Calculated properties

Formula  Space group  Case  Theory  Result
ThB2O5  No. 152  compare: mixture  BEEF-vdW  formation energy in BEEF-vdW -2.945 eV per atom; spread of the formation energy over BEEF-vdW's ensemble 0.272 eV per atom; spread of the energy above the mixture of its competing phases 5 meV per atom; share of the ensemble in which it lies below the mixture of its competing phases 100 %
CaOs2B2  No. 70  compare: mixture  BEEF-vdW  formation energy in BEEF-vdW -0.218 eV per atom; spread of the formation energy over BEEF-vdW's ensemble 0.148 eV per atom; spread of the energy above the mixture of its competing phases 65 meV per atom; share of the ensemble in which it lies below the mixture of its competing phases 19 %
Ta3Ni2Si  No. 227  compare: mixture  BEEF-vdW  formation energy in BEEF-vdW -0.391 eV per atom; spread of the formation energy over BEEF-vdW's ensemble 0.098 eV per atom; spread of the energy above the mixture of its competing phases 17 meV per atom; share of the ensemble in which it lies below the mixture of its competing phases 0.00 %
Sc2PdSb2  No. 160  compare: mixture  BEEF-vdW  formation energy in BEEF-vdW -0.885 eV per atom; spread of the formation energy over BEEF-vdW's ensemble 0.176 eV per atom; spread of the energy above the mixture of its competing phases 9 meV per atom; share of the ensemble in which it lies below the mixture of its competing phases 0.00 %
ReRu2Ir  No. 63  compare: mixture  BEEF-vdW  formation energy in BEEF-vdW -0.172 eV per atom; spread of the formation energy over BEEF-vdW's ensemble 0.024 eV per atom; spread of the energy above the mixture of its competing phases 4 meV per atom; share of the ensemble in which it lies below the mixture of its competing phases 100 %
Pt3Cd7  Imm2  compare: mixture  BEEF-vdW  formation energy in BEEF-vdW -0.244 eV per atom; spread of the formation energy over BEEF-vdW's ensemble 0.075 eV per atom; spread of the energy above the mixture of its competing phases 18 meV per atom; share of the ensemble in which it lies below the mixture of its competing phases 1 %
MgGaAlO4  No. 74  compare: structure  BEEF-vdW  formation energy in BEEF-vdW -2.546 eV per atom; spread of the formation energy over BEEF-vdW's ensemble 0.295 eV per atom; spread of the energy above the lower structure in its try's report 22 meV per atom; share of the ensemble in which it lies below the lower structure in its try's report 6 %
MnNi8Zn3N3  No. 123  compare: mixture  BEEF-vdW  formation energy in BEEF-vdW -0.112 eV per atom; spread of the formation energy over BEEF-vdW's ensemble 0.085 eV per atom; spread of the energy above the mixture of its competing phases 13 meV per atom; share of the ensemble in which it lies below the mixture of its competing phases 6 %
Nb2MoGe  No. 131  compare: mixture  BEEF-vdW  formation energy in BEEF-vdW -0.276 eV per atom; spread of the formation energy over BEEF-vdW's ensemble 0.104 eV per atom; spread of the energy above the mixture of its competing phases 39 meV per atom; share of the ensemble in which it lies below the mixture of its competing phases 6 %
HfTiN2  R-3m  compare: mixture  BEEF-vdW  formation energy in BEEF-vdW -1.601 eV per atom; spread of the formation energy over BEEF-vdW's ensemble 0.233 eV per atom; spread of the energy above the mixture of its competing phases 9 meV per atom; share of the ensemble in which it lies below the mixture of its competing phases 0.00 %
ScHfZr3C4Sb  P63mc  compare: mixture  BEEF-vdW  formation energy in BEEF-vdW -0.831 eV per atom; spread of the formation energy over BEEF-vdW's ensemble 0.187 eV per atom; spread of the energy above the mixture of its competing phases 23 meV per atom; share of the ensemble in which it lies below the mixture of its competing phases 3 %
Ta9In3N4  No. 193  compare: mixture  BEEF-vdW  formation energy in BEEF-vdW -0.561 eV per atom; spread of the formation energy over BEEF-vdW's ensemble 0.115 eV per atom; spread of the energy above the mixture of its competing phases 18 meV per atom; share of the ensemble in which it lies below the mixture of its competing phases 0.00 %